Simulation summary

[HSE06] H as an interstitial at the interface of TiN(111) on Si(111), 1.95×10¹⁴ per cm² (remark: another sort of site lies lower; an idealized interface; the same calculation in r2SCAN failed its lab check): electron barrier height = 0.36 eV, φB,p = 0.79 eV
[r²SCAN+rVV10 with HSE06 band edges] Fm-3m Pt(110) on I-42d AgInTe2(110) (remark: this method failed a lab check: a barrier's change between two metals on one substrate): Ec − EF at the interface = 0.24 eV, EF − Ev at the interface = 0.55 eV
[r²SCAN with HSE06 band edges] AuGa on InAlAs2(110) (remark: this method failed its lab check): Ec − EF at the interface = 0.71 eV, EF − Ev at the interface = 0.65 eV
[r²SCAN with HSE06 band edges] NbB2 on GaN(10-10) (remark: this method failed its lab check): Ec − EF at the interface = 0.72 eV, EF − Ev at the interface = 2.43 eV
[r²SCAN with HSE06 band edges] InP (110)–Li interface (remark: this method failed a lab check: a barrier's change between two contacts on one III–V crystal; this method failed a lab check: a barrier's change between two nitrides or other such compounds on Si or Ge): Ec − EF at the interface = -0.73 eV, EF − Ev at the interface = 2.06 eV
[r²SCAN with HSE06 band edges] In2AsP (110)–YSe interface (remark: this method failed its lab check): Ec − EF at the interface = -0.33 eV, EF − Ev at the interface = 1.08 eV
[r²SCAN+rVV10 with HSE06 band edges] CuSbS2 (001) (Pnma) contacted by NiAl (110) (Pm-3m) (remark: this method failed a lab check: a barrier's change between two metals on one substrate): Ec − EF at the interface = 0.55 eV, EF − Ev at the interface = 1.08 eV
[r²SCAN with hybrid band edges] SiO1.22N0.52 on top of InAlAs2 (remark: a learned potential made the glass; this method failed its lab check): CBO (insulator relative to the semiconductor) = 2.611 eV, VBO (hole barrier) = 2.604 eV
[r²SCAN with HSE06 band edges] Cd2SeTe (110)–Sn interface (remark: this method failed a lab check: a barrier's change between two contacts on one III–V crystal; this method failed a lab check: a barrier's change between two nitrides or other such compounds on Si or Ge): Ec − EF at the interface = 0.10 eV, EF − Ev at the interface = 1.00 eV
[r²SCAN+rVV10 with HSE06 band edges] HfSiO4 (110) (I41/amd) contacted by Sr2Nb5O9 (001) (P4/mmm) (remark: this method failed a lab check: a barrier's change between two metals on one substrate): Ec − EF at the interface = 1.43 eV, EF − Ev at the interface = 5.86 eV
[r²SCAN with HSE06 band edges] AlN (10-10)–VPt2 interface (remark: this method failed its lab check): Ec − EF at the interface = 2.84 eV, EF − Ev at the interface = 2.76 eV
[r²SCAN with HSE06 band edges] ZnTe (110)–Co interface (remark: this method failed a lab check: a barrier's change between two contacts on one III–V crystal; this method failed a lab check: a barrier's change between two nitrides or other such compounds on Si or Ge): Ec − EF at the interface = 1.23 eV, EF − Ev at the interface = 0.73 eV